Compound & System & Method & Remark & Ge 3d5/2 BE (vs. E_vac of the adsorbate-free surface, one-point calibration to experiment) [eV] & Ge 3d5/2 core-level shift with respect to the substrate line [eV] \\
\hline
bare (100)-oriented germanium surface with asymmetric dimers in a primitive (2×2) pattern & surface Ge atom (bonded to 3 Ge, and to F of the adsorbate; 0.5 Å below the adsorbate-free surface's top heavy atom; one of 2 alike) beside reacted F2 (split into 2 × F (on Ge)), adsorbate coverage of 0.78 per nm² & PBEsol ΔSCF on r2SCAN+rVV10 geometries & a 3p hole stands in for the 3d one; other products may be lower & 34.31 & 0.48 \\